## HfMo3C2N2 in P-3m1
DFT-PBEsol results
formation energy per atom: -0.46 eV per atom

## Ag2CdVTe4 in I-42m
DFT-PBEsol results
remark: without LO-TO splitting
highest-frequency Γ mode without LO–TO splitting: 275 cm⁻¹

## rhombohedral LaGaO3, [0001] axis strained uniaxially by -3%
DFT (r2SCAN) results
mean ε_trans: 0.733 %

## Ba2TiSnO6 in Fm-3m
DFT (r2SCAN) results
remark: doubtful: the cell and its end members may not have kept one structure
ΔE_mix vs. Pm-3m BaSnO3 and Pm-3m BaTiO3: -7.178 meV/atom